Computed values

Q: What does ωB97M-V/SMD//B3LYP-D4 with no outer waters give for the aqueous conversion of [CrCl(OH)3(H2O)2]⁻ (octahedral, quartet) to [CrCl(OH)3(H2O)]⁻ (square pyramidal, quartet) (balanced with H2O(l)) (remark: not checked against measurements)?
A: The ΔG° at 25 °C is 18.0 kJ mol⁻¹.

Q: What does r2SCAN-D4/SMD//B3LYP-D4 with no outer waters give for the aqueous conversion of [Mn(C6H4N3)(H2O)5]⁺ (octahedral, sextet, ligand bound by 1 ring N) to [Mn(C6H4N3)(H2O)4]⁺ (trigonal bipyramidal, sextet, ligand bound by 1 ring N) (balanced by liquid water; ligand, in any protonation state: benzotriazole) (remark: not checked against measurements; a structure keeps a stray imaginary mode)?
A: The ΔG° at 25 °C is 14.7 kJ mol⁻¹.

Q: What does PBE0-D3(BJ)/SMD//B3LYP-D4 with no outer waters give for the aqueous conversion of [Hf(C2H3O2)(OH)4(H2O)]⁻ (octahedral, singlet, ligand bound by 1 carboxyl O) to [Hf(C2H3O2)(OH)4]⁻ (octahedral, singlet, ligand bound by 2 carboxyl O) (balanced by liquid water; ligand, in any protonation state: acetate) (remark: not checked against measurements)?
A: The ΔG° at 25 °C is 2.0 kJ mol⁻¹.

Task: estimate the r2SCAN-D4/SMD//B3LYP-D4 with no outer waters result for the aqueous conversion of [Mn(C2H4O7P2)(H2O)4]²⁻ (octahedral, sextet, ligand bound by 2 phosphoryl O, protonated at alcohol O) to [Mn(C2H5O7P2)(OH)(H2O)2]²⁻ (trigonal bipyramidal, sextet, ligand bound by 2 phosphoryl O, protonated at alcohol O and phosphoryl O) (balanced by liquid water; ligand, in any protonation state: 1-hydroxyethane-1,1-diphosphonate) (remark: not checked against measurements).
Answer: ΔG° at 25 °C 10.2 kJ mol⁻¹

Q: What does LC-ωPBE-D3(BJ)/SMD//B3LYP-D4 with no outer waters give for the aqueous conversion of [Ag(H2O)5]⁺ (trigonal bipyramidal, singlet) to [Ag(H2O)4]⁺ (tetrahedral, singlet) (balanced with H2O(l)) (remark: not checked against measurements; a structure keeps a stray imaginary mode)?
A: The ΔG° at 25 °C is -5.5 kJ mol⁻¹.

Q: What does r2SCAN-D4/SMD//B3LYP-D4 with no outer waters give for the aqueous conversion of [In(C3H6NO2)(H2O)4]²⁺ (octahedral, singlet, ligand bound by 1 amine N and 1 carboxyl O) to [In(C3H7NO2)(OH)(H2O)5]²⁺ (pentagonal bipyramidal, singlet, ligand bound by 1 carboxyl O, protonated at amine N) (balanced by liquid water; ligand, in any protonation state: L-alaninate) (remark: not checked against measurements)?
A: The ΔG° at 25 °C is 15.4 kJ mol⁻¹.

Task: estimate the LC-ωPBE-D3(BJ)/SMD//B3LYP-D4 with no outer waters result for the aqueous conversion of [Fe(C4H4O6)(H2O)3] (octahedral, quintet, ligand bound by 1 alcohol OH and 2 carboxyl O, protonated at alcohol O and coordinated alcohol O) to [Fe(C4H4O6)(H2O)4] (octahedral, quintet, ligand bound by 2 carboxyl O, protonated at alcohol O ×2) (balanced by liquid water; ligand, in any protonation state: L-tartrate) (remark: not checked against measurements).
Answer: ΔG° at 25 °C 16.3 kJ mol⁻¹

Task: estimate the LC-ωPBE-D3(BJ)/SMD//B3LYP-D4 with no outer waters result for the aqueous conversion of [Ba(C2H6O7P2)(H2O)6] (distorted capped square antiprismatic, singlet, ligand bound by 1 alcohol OH and 2 phosphoryl O, protonated at coordinated alcohol O and phosphoryl O ×2) to [Ba(C2H6O7P2)(H2O)5] (dodecahedral, singlet, ligand bound by 1 alcohol OH and 2 phosphoryl O, protonated at coordinated alcohol O and phosphoryl O ×2) (balanced by liquid water; ligand, in any protonation state: 1-hydroxyethane-1,1-diphosphonate) (remark: not checked against measurements).
Answer: ΔG° at 25 °C -3.1 kJ mol⁻¹

Q: What does LC-ωPBE-D3(BJ)/SMD//B3LYP-D4 with no outer waters give for the aqueous conversion of [Co(C3H2O4)(H2O)4] (octahedral, quartet, ligand bound by 2 carboxyl O) to [Co(C3H2O4)(H2O)3] (trigonal bipyramidal, quartet, ligand bound by 2 carboxyl O) (balanced by liquid water; ligand, in any protonation state: malonate) (remark: not checked against measurements)?
A: The ΔG° at 25 °C is 4.0 kJ mol⁻¹.

Task: estimate the r2SCAN-D4/SMD//B3LYP-D4 with no outer waters result for the aqueous conversion of [Ga(C6H4NO2)(H2O)4]²⁺ (octahedral, singlet, ligand bound by 1 carboxyl O and 1 ring N) to [Ga(C6H5NO2)(OH)(H2O)4]²⁺ (octahedral, singlet, ligand bound by 1 carboxyl O, protonated at ring N) (balanced by liquid water; ligand, in any protonation state: picolinate) (remark: not checked against measurements).
Answer: ΔG° at 25 °C 15.5 kJ mol⁻¹

Task: estimate the ωB97M-V/SMD//B3LYP-D4 with no outer waters result for the aqueous conversion of [Fe(C2H7NO)(H2O)5]³⁺ (octahedral, sextet, ligand bound by 1 alcohol O, protonated at amine N) to [Fe(C2H8NO)(OH)(H2O)4]³⁺ (octahedral, sextet, ligand bound by 1 alcohol OH, protonated at amine N and coordinated alcohol O) (balanced by liquid water; ligand, in any protonation state: ethanolamine) (remark: not checked against measurements).
Answer: ΔG° at 25 °C 0.2 kJ mol⁻¹

Task: estimate the PBE0-D3(BJ)/SMD//B3LYP-D4 with no outer waters result for the aqueous conversion of [SnF(OH)(H2O)2] (seesaw, singlet) to [SnF(OH)(H2O)] (trigonal pyramidal, singlet) (balanced with H2O(l)) (remark: not checked against measurements).
Answer: ΔG° at 25 °C -8.3 kJ mol⁻¹

Task: estimate the PBE0-D3(BJ)/SMD//B3LYP-D4 with no outer waters result for the aqueous conversion of [Cu(C5H7O2)(OH)]⁻ (T-shaped, singlet, ligand bound by 2 carbonyl O) to [Cu(C5H7O2)(OH)]⁻ (linear, singlet, ligand bound by 1 C) (ligand, in any protonation state: acetylacetonate) (remark: not checked against measurements).
Answer: ΔG° at 25 °C -2.4 kJ mol⁻¹

Task: estimate the LC-ωPBE-D3(BJ)/SMD//B3LYP-D4 with no outer waters result for the aqueous conversion of [Ni(C2H6NO)(H2O)4]⁺ (octahedral, triplet, ligand bound by 1 alcohol O and 1 amine N) to [Ni(C2H7NO)(OH)(H2O)4]⁺ (octahedral, triplet, ligand bound by 1 amine N, protonated at alcohol O) (balanced by liquid water; ligand, in any protonation state: ethanolamine) (remark: not checked against measurements).
Answer: ΔG° at 25 °C 6.9 kJ mol⁻¹

Task: estimate the LC-ωPBE-D3(BJ)/SMD//B3LYP-D4 with no outer waters result for the aqueous conversion of [Hf(C3H2O4)(OH)3(H2O)]⁻ (distorted octahedral, singlet, ligand bound by 2 carboxyl O) to [Hf(C3H2O4)(OH)3(H2O)2]⁻ (octahedral, singlet, ligand bound by 1 carboxyl O) (balanced by liquid water; ligand, in any protonation state: malonate) (remark: not checked against measurements).
Answer: ΔG° at 25 °C 22.9 kJ mol⁻¹

Task: estimate the ωB97M-V/SMD//B3LYP-D4 with no outer waters result for the aqueous conversion of [La(H3SiO4)(H2O)7]²⁺ (square antiprismatic, singlet, ligand bound by 1 O, protonated at O ×3) to [La(H3SiO4)(H2O)8]²⁺ (capped square antiprismatic, singlet, ligand bound by 1 O, protonated at O ×3) (balanced by liquid water; ligand, in any protonation state: silicate) (remark: not checked against measurements).
Answer: ΔG° at 25 °C 11.7 kJ mol⁻¹

Task: estimate the r2SCAN-D4/SMD//B3LYP-D4 with no outer waters result for the aqueous conversion of [Sc(H3SiO4)(H2O)5]²⁺ (octahedral, singlet, ligand bound by 1 O, protonated at O ×3) to [Sc(H3SiO4)(H2O)6]²⁺ (capped trigonal prismatic, singlet, ligand bound by 1 O, protonated at O ×3) (balanced by liquid water; ligand, in any protonation state: silicate) (remark: not checked against measurements).
Answer: ΔG° at 25 °C 7.2 kJ mol⁻¹

Task: estimate the ωB97M-V/SMD//B3LYP-D4 with no outer waters result for the aqueous conversion of [TaO(C3H7NO2)(OH)3(H2O)] (distorted octahedral, singlet, ligand bound by 1 carboxyl O, protonated at amine N) to [TaO(C3H6NO2)(OH)2(H2O)] (octahedral, singlet, ligand bound by 1 amine N and 1 carboxyl O) (balanced by liquid water; ligand, in any protonation state: L-alaninate) (remark: not checked against measurements).
Answer: ΔG° at 25 °C -15.2 kJ mol⁻¹

Task: estimate the LC-ωPBE-D3(BJ)/SMD//B3LYP-D4 with no outer waters result for the aqueous conversion of [VO(C6H7O7)(OH)(H2O)]⁺ (distorted octahedral, singlet, ligand bound by 1 alcohol O and 2 carboxyl O, protonated at carboxyl O ×3) to [VO(C6H7O7)(OH)(H2O)2]⁺ (octahedral, singlet, ligand bound by 1 alcohol O and 1 carboxyl O, protonated at carboxyl O ×3) (balanced by liquid water; ligand, in any protonation state: citrate) (remark: not checked against measurements).
Answer: ΔG° at 25 °C 9.2 kJ mol⁻¹

Task: estimate the ωB97M-V/SMD//B3LYP-D4 with no outer waters result for the aqueous conversion of [Zn(C7H5O2)(H2O)5]⁺ (octahedral, singlet, ligand bound by 1 carboxyl O) to [Zn(C7H5O2)(H2O)4]⁺ (octahedral, singlet, ligand bound by 2 carboxyl O) (balanced by liquid water; ligand, in any protonation state: benzoate) (remark: not checked against measurements).
Answer: ΔG° at 25 °C -2.8 kJ mol⁻¹

Task: estimate the PBE0-D3(BJ)/SMD//B3LYP-D4 with no outer waters result for the aqueous conversion of [Ti(C7H5O2)(OH)3(H2O)2] (distorted octahedral, singlet, ligand bound by 1 carboxyl O) to [Ti(C7H5O2)(OH)3(H2O)] (octahedral, singlet, ligand bound by 2 carboxyl O) (balanced by liquid water; ligand, in any protonation state: benzoate) (remark: not checked against measurements).
Answer: ΔG° at 25 °C -5.1 kJ mol⁻¹

Task: estimate the r2SCAN-D4/SMD//B3LYP-D4 with no outer waters result for the aqueous conversion of [Ce(H2PO4)(H2O)7]²⁺ (square antiprismatic, doublet, ligand bound by 1 phosphoryl O, protonated at phosphoryl O ×2) to [Ce(H2PO4)(H2O)8]²⁺ (capped square antiprismatic, doublet, ligand bound by 1 phosphoryl O, protonated at phosphoryl O ×2) (balanced by liquid water; ligand, in any protonation state: phosphate) (remark: not checked against measurements; Ce's f orbital was held fixed, which can move it by several kJ/mol).
Answer: ΔG° at 25 °C 2.3 kJ mol⁻¹

Q: What does PBE0-D3(BJ)/SMD//B3LYP-D4 with no outer waters give for the aqueous conversion of [La(HPO4)(H2O)8]⁺ (capped square antiprismatic, singlet, ligand bound by 1 phosphoryl O, protonated at phosphoryl O) to [La(HPO4)(H2O)7]⁺ (dodecahedral, singlet, ligand bound by 1 phosphoryl O, protonated at phosphoryl O) (balanced by liquid water; ligand, in any protonation state: phosphate) (remark: not checked against measurements)?
A: The ΔG° at 25 °C is -2.8 kJ mol⁻¹.

Task: estimate the r2SCAN-D4/SMD//B3LYP-D4 with no outer waters result for the aqueous conversion of [MoF(OH)3(H2O)2] (distorted octahedral, triplet) to [MoOF(OH)(H2O)2] (square pyramidal, singlet) (balanced with H2O(l)) (remark: not checked against measurements).
Answer: ΔG° at 25 °C 53.4 kJ mol⁻¹